bare α-Al2O3 (0001) substrate, S atom (bonded to O and Al of the surface) of adsorbed atomic S, areal coverage of 0.73 per square nanometer
functional: r2SCAN ΔSCF on r2SCAN+rVV10 geometries
remark: its lab check passed, but had no case like this; less sure, as electrons probably drifted into a level that the hole pulls down
S 2p3/2 BE (vs. E_vac of the adsorbate-free surface, one-point calibration to experiment): 167.69 eV

clean Ge(100)-p(2×2) with buckled dimers, S atom (bonded to H and C, and to Ge of the surface) of intact adsorbed BuSH, areal coverage of 0.78 per square nanometer
functional: HSE06 ΔSCF on r2SCAN+rVV10 geometries
remark: its lab check passed, but had no case like this; less sure, as electrons probably drifted into a level that the hole pulls down
S 2p3/2 BE (vs. E_vac of the adsorbate-free surface, one-point calibration to experiment): 169.01 eV

clean C54 TiSi2(001) surface, S atom (bonded to 2 Si and Ti of the surface) of reacted SOCl2 (split into S (on Si and Ti), O (on Si and Ti) and 2 × Cl (on Ti)), areal coverage of 0.64 per square nanometer
functional: r2SCAN ΔSCF on r2SCAN+rVV10 geometries
remark: its lab check passed, but had no case like this; the thin slab distorts; the surface is metastable, as it has a lower form; other products may be lower
BE(S 2p3/2) relative to the Fermi edge with single-line experimental calibration: 162.15 eV

hydroxylated α-cristobalite SiO2(101) (single silanols, 4.9 OH/nm²), S atom (in Cl3HSW; bonded to H and W) of the adsorbed product of the step O-WCl4* + H2S → O-WCl3(SH)* + HCl (earlier: WCl5 binds at O-H and loses Cl as HCl), areal coverage of 0.61 per square nanometer
functional: PBEsol ΔSCF on r2SCAN+rVV10 geometries
remark: its lab check passed, but had no case like this; the product may have lower forms
S 2p3/2 BE (vs. E_vac of the adsorbate-free surface, one-point calibration to experiment): 169.07 eV

Ru(0001)-p(2×2)-O (θ = 1/4, hcp sites), S atom (bonded to 3 Ru of the surface) of adsorbed atomic S, areal coverage of 0.99 per square nanometer
functional: r2SCAN ΔSCF on r2SCAN+rVV10 geometries
BE(S 2p3/2) relative to the Fermi edge with single-line experimental calibration: 161.41 eV

pristine β-Si3N4(0001), S atom (in F2S; bonded to 2 F, and to 2 N of the surface) of reacted SF6 (split into F2S (on N) and 4 × F (on Si)), areal coverage of 0.67 per square nanometer
functional: PBEsol ΔSCF on r2SCAN+rVV10 geometries
remark: its lab check passed, but had no case like this; the surface is metastable, as it has a lower form; other products may be lower
S 2p3/2 BE (vs. E_vac of the adsorbate-free surface, one-point calibration to experiment): 174.51 eV